{"formula": "Rh(CH2CHCHCH2)Cp adsorbed on Rh(100)", "xc": "rev-vdW-DF2", "remark": "an adsorbate's ring lies on the surface, and has nearly left its metal", "minimum Rh(ads)-Rh(surf) bond distance [Å]": 2.50, "closest C(ads)–Rh(surf) contact [Å]": 2.10, "closest H(ads)–Rh(surf) contact [Å]": 1.96, "longest Rh–C bond in the adsorbed species [Å]": 2.18, "longest carbon-carbon bond length in the adsorbate [Å]": 1.48, "longest C–H bond in the adsorbed species [Å]": 1.15}